DFT results

211 MAX phase Nb2AlC, Mo at the Al position, 1 in 8 / r2SCAN+rVV10 / N(E) within ~0.4 eV of E_F: 0.412 states/eV per atom